Calculated properties

HSE06 hybrid DFT gives monoclinic GaAl₂B₃N₆ [Pm] a cell length a of 4.984 Å, a cell length b of 2.819 Å and a c-axis length of 6.886 Å. r2SCAN+D3(BJ) predicts that a mercury-for-cadmium substitution in monoclinic Cd₂SnBr₆ [C2/m] (1 in 8) has a cell length a of 17.22 Å, a cell length b of 4.083 Å, a c-axis length of 8.027 Å, an average bond length at the dopant site (6 nearest neighbors) of 2.838 Å and a ΔV/V (per-atom volumes) of 0.171 %. r2SCAN meta-GGA predicts that a barium-for-strontium substitution in rhombohedral SrIrRh₂Ga₄ [R3̄m] (1 in 4) has a cell length a of 4.212 Å, a c-axis length of 28.31 Å, an average bond length at the dopant site (6 nearest neighbors) of 3.269 Å and a ΔV/V (per-atom volumes) of 1.470 %. r2SCAN meta-GGA predicts that Ta substituting for Ge in Ni2Ge [P63/mmc] (8.33% Ta) has a cell length a of 4.005 Å, a c-axis length of 5.026 Å, an average bond length at the dopant site (11 nearest neighbors) of 2.544 Å and a ΔV/V (per-atom volumes) of 1.164 %. r2SCAN meta-GGA gives a fluorine-for-oxygen substitution (next to 4 Sn) in a sheet of Sn₃CuO₄ (1 in 16) a cell length a of 4.029 Å, a cell length b of 7.097 Å, a geometric thickness (center to center of the outermost atoms) of 2.644 Å, an average bond length at the dopant site (4 nearest neighbors) of 2.372 Å and a relative change in area per atom of 0.464 %. r2SCAN meta-GGA predicts that a selenium-for-oxygen substitution in 2H-ScCuO₂ [P6₃/mmc] (1 in 16) has a cell length a of 3.253 Å, a c-axis length of 11.35 Å, an average distance from the dopant site to its nearest neighbor of 2.259 Å and a ΔV/V (per-atom volumes) of 1.983 %. r2SCAN meta-GGA gives rhombohedral Au₃AgZn₄ [R3̄m] a cell length a of 4.449 Å and a c-axis length of 21.82 Å. r2SCAN meta-GGA predicts that an aluminum-for-arsenic substitution in a sheet of Co₂AsTe₂ (1 in 7) has a cell length a of 3.619 Å, a geometric thickness (center to center of the outermost atoms) of 5.414 Å, an average bond length at the dopant site (6 nearest neighbors) of 2.509 Å and a relative change in area per atom of 0.077 %. HSE06 hybrid DFT predicts that Cr substituting for Si in MgSiO3 post-perovskite [Cmcm] (25% Cr) has a cell length a of 2.720 Å, a cell length b of 9.121 Å, a c-axis length of 6.718 Å, an average bond length at the dopant site (6 nearest neighbors) of 1.891 Å and a ΔV/V (per-atom volumes) of 3.020 %. r2SCAN+D3(BJ) gives trigonal Ga₃AlSe₄ [P3m1] a cell length a of 3.751 Å and a c-axis length of 32.32 Å. r2SCAN meta-GGA gives an arsenic-for-selenium substitution (next to 1 Cu) in monoclinic SrYCuSe₃ [P2₁/m] (1 in 12) a cell length a of 8.609 Å, a cell length b of 4.061 Å, a c-axis length of 9.068 Å, an average distance from the dopant site to its nearest neighbor of 2.404 Å and a ΔV/V (per-atom volumes) of 0.510 %. r2SCAN meta-GGA gives a tin-for-iron substitution in monoclinic LiFeW₂O₈ [C2/c] (1 in 4) (remark: not the ground state) a cell length a of 9.359 Å, a cell length b of 11.47 Å, a c-axis length of 4.915 Å, an average bond length at the dopant site (6 nearest neighbors) of 2.055 Å and a ΔV/V (per-atom volumes) of 1.376 %.